First-principles data

Calculations on the (010) face of barium gadolinium chloride (Ba2GdCl7) (P2_1/c, no. 14) (top layer Cl, then Gd, from the bulk band edges) with r2SCAN+rVV10 yield an electron affinity (EA) of 3.8 eV. With r²SCAN, we obtain for the (001) face of Ni-Pt compound NiPt (C2/m, no. 12) (top layer Ni, then Pt) an outward displacement of the outermost Ni atoms relative to the slab centre of -0.16 Å.